Computed values

bare (111) face of platinum, full inhibitor layer of 3-hexyne (bound by hexyne → C6H9* + ½ H2), A = 1.67 nm², θ = 3.0 molecules nm⁻²; r2SCAN+rVV10; average C-Pt bond length to the surface 2.10 Å; mean charge of a molecule's largest adsorbed fragment from Bader analysis -0.19 e; supercell dipole moment change from the uninhibited surface, positive when the positive end points to the vacuum 2.10 e Å